Computed values

DFT-PBEsol predicts that K2GaBSe4 [Ama2] has a density of 3.611 g/cc, an average nearest-neighbor distance of 2.393 Å, a lattice parameter along the a axis of 7.666 Å, a b lattice parameter of 10.72 Å, a unit cell dimension c of 10.63 Å and an average K-site bond length (4 nearest neighbors) of 3.282 Å.

r2SCAN+D3(BJ) predicts that C4H6Te4 [P2_1/c] has a volume per atom of 15.1 Å³ per atom.

hybrid DFT (HSE06) predicts that Ag2HfTeO6 [Fm-3m] has a lattice parameter along the a axis of 7.906 Å, a density of 8.303 g/cc and an average nearest-neighbor distance of 2.095 Å.

DFT (r2SCAN) gives Sn2Pb9Si5 [R3m] a density of 8.154 g/cc, an average nearest-neighbor distance of 2.862 Å, a lattice parameter along the a axis of 3.510 Å, a unit cell dimension c of 128.4 Å and an average Pb-site bond length (4 nearest neighbors) of 3.246 Å.